Compound & Case & Functional & Remark & Result \\
\hline
PH$_3$ on unpassivated, bare Ni(111) & 1.20 intact molecules per nm² & rev-vdW-DF2 & at best metastable, as a reacted form is lower in r2SCAN+rVV10 & shortest adsorbate–surface P–Ni distance 2.13 angstrom \\
P* on Al/Ni-terminated NiAl(110) & - & rev-vdW-DF2 & - & shortest P-Ni distance (adsorbate P, surface Ni) 2.23 angstrom; shortest P-Al distance (adsorbate P, surface Al) 2.45 angstrom \\
PF3 adsorbed on Ni/Si-terminated NiSi(111) & - & rev-vdW-DF2 & - & shortest P-Ni distance (adsorbate P, surface Ni) 2.10 angstrom; F–P bond distance in the adsorbate 1.58 angstrom \\
PH$_3$ on Ni-terminated δ-Ni$_2$Si(100), axes b < a < c & - & rev-vdW-DF2 & - & shortest P-Ni distance (adsorbate P, surface Ni) 2.15 angstrom; P–H bond distance in the adsorbate 1.42 angstrom \\